With MACE-MPA-0 (machine-learned potential), we obtain for Ga4SnO8 [C2/m, #12] a modulus of rigidity (Hill average) of 62.22 GPa, a modulus of elasticity (Hill average) of 162.1 GPa, a ν_H of 0.302, a polycrystalline longitudinal elastic wave velocity v_l of 6.273 km/s, a polycrystalline transverse sound velocity of 3.339 km/s and a Debye temperature derived from elastic moduli of 484.8 K.
With PET-MAD-S 1.6 (machine-learned potential), we obtain for Nb2Ru5Ir [Amm2, #38] a modulus of rigidity (Hill average) of 89.42 GPa, a modulus of elasticity (Hill average) of 237.6 GPa, a ν_H of 0.329, a polycrystalline longitudinal elastic wave velocity v_l of 5.276 km/s, a polycrystalline transverse sound velocity of 2.665 km/s and a Debye temperature derived from elastic moduli of 364.3 K.
With PET-OMat-S (machine-learned potential), we obtain for NiCo2Ga3 [P4/mmm] a modulus of rigidity (Hill average) of 54.21 GPa, a modulus of elasticity (Hill average) of 146.4 GPa, a C11 of 222.7 GPa, a C12 of 116.9 GPa, a C13 of 153.5 GPa and a C33 of 178.7 GPa.
Calculations on SrZrF6 (strontium hexafluorozirconate) [Fm-3m, #225] with DFT-PBEsol yield a modulus of rigidity (Hill average) of 18.98 GPa, a modulus of elasticity (Hill average) of 50.65 GPa, a C11 of 134.7 GPa, a C12 of 9.16 GPa and a C44 of 5.93 GPa.
Calculations on Mg4SnSiO8 [F-43m, #216] with rigid-ion Morse (force field) yield a modulus of rigidity (Hill average) of 57.58 GPa, a modulus of elasticity (Hill average) of 153.1 GPa, a C11 of 202.8 GPa, a C12 of 122.7 GPa, a C44 of 73.46 GPa and a ν_H of 0.329.
With MACE-MPA-0 (machine-learned potential), we obtain for Ru2Cu3 [I4/mmm, #139] a modulus of rigidity (Hill average) of 58.09 GPa, a modulus of elasticity (Hill average) of 157.4 GPa, a C11 of 252.3 GPa, a C12 of 162.9 GPa, a C13 of 148.7 GPa and a C33 of 214.2 GPa.
With PET-MAD-S 1.6 (machine-learned potential), we obtain for Al5N2PSbAs [Cm, #8] a modulus of rigidity (Hill average) of 45.52 GPa, a modulus of elasticity (Hill average) of 116.1 GPa, a ν_H of 0.275, a polycrystalline longitudinal elastic wave velocity v_l of 6.161 km/s, a polycrystalline transverse sound velocity of 3.431 km/s and a Debye temperature derived from elastic moduli of 444.4 K.
With DFT-PBEsol, we obtain for Cs4BaSr3Bi4 [I-42m, #121] a modulus of rigidity (Hill average) of 6.32 GPa, a modulus of elasticity (Hill average) of 16.44 GPa, a maximum zone-centre phonon frequency ω_max of the modelled cell of 131.9 cm^-1, an enthalpy of mixing ΔH_mix from the P4/nmm end members CsSrBi and CsBaBi of 2.826 meV/atom, a ν_H of 0.301 and a polycrystalline longitudinal elastic wave velocity v_l of 2.119 km/s.
With EAM (force field), we obtain for MoNi [P21/m, #11] a modulus of rigidity (Hill average) of 63.26 GPa, a modulus of elasticity (Hill average) of 163.6 GPa, a ν_H of 0.293, a polycrystalline longitudinal elastic wave velocity v_l of 4.841 km/s, a polycrystalline transverse sound velocity of 2.619 km/s and a Debye temperature derived from elastic moduli of 361.7 K.
With PET-MAD-S 1.6+D3(BJ) (machine-learned potential), we obtain for In2AsPSe8 [P1] a modulus of rigidity (Hill average) of 6.94 GPa, a modulus of elasticity (Hill average) of 18.36 GPa and a ν_H of 0.322.
With PET-MAD-S 1.6 (machine-learned potential), we obtain for Be2Zn2Te3Se [C2] a modulus of rigidity (Hill average) of 33.71 GPa, a modulus of elasticity (Hill average) of 83.74 GPa, a maximum zone-centre phonon frequency ω_max of the modelled cell of 472.1 cm^-1, an enthalpy of mixing ΔH_mix from the I-42d end members BeZnTe2 and BeZnSe2 of 15.11 meV/atom, a ν_H of 0.242 and a polycrystalline longitudinal elastic wave velocity v_l of 4.325 km/s.
Calculations on ZnSnSeO6 [P312, #149] with SevenNet-l3i5 (machine-learned potential) yield a modulus of rigidity (Hill average) of 36.69 GPa, a modulus of elasticity (Hill average) of 100.0 GPa, a C11 of 247.2 GPa, a C12 of 138.3 GPa, a C13 of 59.63 GPa and a C33 of 153.2 GPa.
With SevenNet-0 (machine-learned potential), we obtain for Cs2Li2PtO4 [C2/m, #12] a modulus of rigidity (Hill average) of 24.74 GPa, a modulus of elasticity (Hill average) of 64.88 GPa, a ν_H of 0.311, a polycrystalline longitudinal elastic wave velocity v_l of 3.689 km/s, a polycrystalline transverse sound velocity of 1.931 km/s and a Debye temperature derived from elastic moduli of 260.9 K.
Calculations on SrMgCu2Zn2 [P-3m1, #164] with PET-OMat-S (machine-learned potential) yield a modulus of rigidity (Hill average) of 26.49 GPa, a modulus of elasticity (Hill average) of 67.95 GPa, a C11 of 106.1 GPa, a C12 of 41.62 GPa, a C13 of 27.15 GPa and a C33 of 75.28 GPa.
Calculations on MgPdO3 [R-3, #148] with PET-OMat-S (machine-learned potential) yield a modulus of rigidity (Hill average) of 73.07 GPa, a modulus of elasticity (Hill average) of 189.1 GPa, a C11 of 268.9 GPa, a C12 of 115.1 GPa, a C13 of 103.1 GPa and a C33 of 208.1 GPa.
Calculations on Sr2IrCuC [P4/mmm, #123] with MACE-MPA-0 (machine-learned potential) yield a modulus of rigidity (Hill average) of 27.01 GPa, a modulus of elasticity (Hill average) of 70.13 GPa, a C11 of 94.90 GPa, a C12 of 17.00 GPa, a C13 of 17.88 GPa and a C33 of 285.2 GPa.